First-principles data

| Compound | Symmetry | Case | Theory | Remark | Result | experiment |
|---|---|---|---|---|---|---|
| KIr2O4 | R-3m | - | r2SCAN | - | crystal density 7.73 g/cm^3; E<sub>hull</sub> (compound itself excluded from the hull) 61 meV per atom; cohesion energy 4.80 eV/atom; electronic density of states at the Fermi level N(E<sub>F</sub>) 0.47 per eV per atom | - |
| Sr<sub>2</sub>CrWO<sub>6</sub> double perovskite | I4/m | - | r2SCAN | - | net spin moment 0.2 μB/atom | - |
| CuBeTe<sub>2</sub> | I-42d | - | optB86b-vdW | - | formation energy -0.1 eV/atom | - |
| Sc<sub>3</sub>HfTaSnB<sub>8</sub>Sb | P3m1 | - | r2SCAN | - | crystal density 7.29 g/cm^3; E<sub>hull</sub> (compound itself excluded from the hull) 127 meV per atom; cohesion energy 6.26 eV/atom; electronic density of states at the Fermi level N(E<sub>F</sub>) 0.19 per eV per atom | - |
| La<sub>5</sub>Os<sub>2</sub>Si<sub>2</sub>Sb<sub>2</sub>O<sub>3</sub>Br | P4/nmm | - | r2SCAN+rVV10, for its lowest face | - | surface energy 0.27 J m-2; work function Φ 4.44 eV | - |
| Li7Ta11N16 | P2/m | (001) surface, slab: large | BEEF-vdW, on RPBE's structures | - | energy of adsorption E<sub>ad</sub> of hydrogen at the BEEF-vdW level 0.15 eV | - |
| 8H-SiC | P63mc | (10-10) surface | r2SCAN+rVV10 | - | surface energy γ 4.0 J m-2 | SiC (phase not stated): mean surface energy = 2.8 J/m² (ceramic) |
| V<sub>2</sub>SiO<sub>4</sub> | Fd-3m | - | HSE06 | - | calculated minimum direct energy gap 3.08 eV | - |
| Mg<sub>3</sub>Pt<sub>5</sub>B | Pmc2<sub>1</sub> | - | r2SCAN | - | calculated band gap 0.0 eV | - |
| TiTa<sub>2</sub>N<sub>4</sub> | R-3m | - | r2SCAN | - | net spin moment 0.0 μB/atom | - |
| Li<sub>2</sub>SrSiO<sub>4</sub> | P3<sub>1</sub>21 | - | a calculation of Ce³⁺'s light (r2SCAN+U ΔSCF and a learned potential's force constants) | - | width per band of the emission doublet of trivalent cerium at 300 K 248 meV | - |
| AcPd<sub>2</sub>As<sub>2</sub> (104) surface | I4/mmm | - | r2SCAN | - | surface energy γ 0.8 J m-2 | - |
| KCuGe (100) surface | P2<sub>1</sub>3 | - | r2SCAN | - | surface energy γ 0.4 J m-2 | - |
| K<sub>3</sub>Gd<sub>3</sub>O<sub>5</sub>NH | C2/m | - | HSE06 | - | calculated band gap 4.1 eV | - |
| Cs<sub>2</sub>Pt(TeO<sub>3</sub>)Cl<sub>2</sub> | P-1 | - | r2SCAN+rVV10 | - | shear modulus μ 8 GPa; Young's modulus E 21 GPa | - |
| PmScO<sub>3</sub> | Pnma | - | HSE06 | 4f levels left out | calculated minimum direct energy gap 6.20 eV | - |
| BaTeS<sub>3</sub> | Pnma | Te-site Sb (SbTe) | the study of a defect (r2SCAN, against HSE06's band edges, with one trapped carrier's self-interaction removed) | - | defect formation energy at mid-gap under the most favorable growth conditions 0.35 eV | - |
| MgZn<sub>2</sub>BeS<sub>4</sub> | Pc | - | r2SCAN | - | net spin moment 0.0 μB/atom | - |
| ScPt2Al | Fm-3m | - | PBEsol | - | net spin moment 0.0 μB/atom | - |
| Ca2PbSnSi2O10 | P21 | neutral O vacancy, O-rich | r2SCAN | - | defect formation energy 2.4 eV | - |
| InAsSe<sub>3</sub> | Cmc2<sub>1</sub> | - | r2SCAN+rVV10 | - | calculated band gap 0.9 eV | - |
| Lu8InAl7O24 | P-1 | - | PBE0 | - | calculated band gap 7.7 eV | - |
| Ga<sub>5</sub>O<sub>6</sub> | C2/m | no spin | r2SCAN | - | formation energy -1.8 eV/atom | - |
| LiSr<sub>4</sub>AgAs<sub>2</sub>Te<sub>2</sub> | Pmmn | - | r2SCAN+rVV10 | - | formation energy -1.4 eV/atom | - |
| LiCu<sub>3</sub>ZnSi<sub>2</sub>S<sub>7</sub> (010) surface | Cc | slab: large | the study of adsorption in HSE06 (starting from r2SCAN's structures) | at this coverage | E<sub>ads</sub>(H) from HSE06 -0.18 eV | - |
| cubic spinel ZnIn<sub>2</sub>S<sub>4</sub> | - | - | HSE06 | - | calculated minimum direct energy gap 2.56 eV | ZnIn2S4 (hexagonal, P63mc): optical gap = 2.44 eV (powder, hydrothermal flower-like particles about 1 um across, approximate value, UV-vis diffuse reflectance) |
| Th<sub>2</sub>FeIr<sub>5</sub>B<sub>2</sub> | P4/mbm | - | r2SCAN | - | crystal density 16.06 g/cm^3; E<sub>hull</sub> (compound itself excluded from the hull) 204 meV per atom; cohesion energy 7.02 eV/atom; electronic density of states at the Fermi level N(E<sub>F</sub>) 0.38 per eV per atom | - |
| ZnBe<sub>4</sub>PoTe<sub>4</sub> | R3m | - | r2SCAN | - | net spin moment 0.0 μB/atom | - |
| HfOsIrAl | F-43m | - | r2SCAN | - | crystal density 15.87 g/cm^3; cohesion energy 7.20 eV/atom | - |
| Zn<sub>18</sub>GaHf<sub>5</sub>Zr<sub>15</sub>N<sub>40</sub> | P1 | - | r2SCAN | - | volume 12 A^3/atom | - |
| Ba<sub>2</sub>B<sub>2</sub>O<sub>5</sub> | P-1 | - | r2SCAN | - | B<sub>0</sub> 51 GPa | - |
| Ta<sub>2</sub>Te<sub>2</sub>O<sub>11</sub> | P-1 | - | r2SCAN | - | shear modulus μ 82 GPa; Young's modulus E 191 GPa | - |